Simulation summary

At the DFT (PBEsol) level, ZrN in Fm$\bar{3}$m (relaxed (110)[1$\bar{1}$0] shear, constant hydrostatic P = 8 GPa, stress and strain measured from the pressurized state) (remark: past the first instability in r2SCAN) shows a true shear stress (at 14% shear strain) of 31.0 GPa, a true shear stress (at 17.5% shear strain) of 33.0 GPa, a true shear stress (at 21% shear strain) of 33.3 GPa and a true shear stress (at 24.5% shear strain) of 32.3 GPa.